Computed values

[DFT-PBEsol] O in the asymmetric (8 -9 1 5)/(4 -3 -1 -15) boundary of a 86°-misoriented hcp Ru bicrystal, most stable arrangement found, 1.93 solute atoms per nm² (remark: not checked against measurements; the solute changed the boundary's structure): mean solute segregation energy relative to the most stable bulk Ru site (negative for binding) = -2.83 eV